DFT results

orthorhombic Rb5CmO4 (Pmmn) | r2SCAN+rVV10 shifted to the HSE06 gap | zero-frequency electronic refractive index: 1.73 | ε∞: 3.00 | optical constant n at 589 nm: 1.77 | long-wavelength birefringence: 0.021 | double refraction for 589 nm light: 0.026 | absorption threshold for vertical transitions at α = 1 μm⁻¹: 3.45 eV
cubic Nb2Sn2O7 (Fd-3m) | r2SCAN shifted to the HSE06 gap | zero-frequency electronic refractive index: 2.86 | ε∞: 8.16 | optical constant n at 589 nm: 1.94 | absorption threshold for vertical transitions at α = 1 μm⁻¹: 1.80 eV | calculated absorption onset relative to the band gap: 0.23 eV | absorption threshold for vertical transitions at α = 10 μm⁻¹: 1.82 eV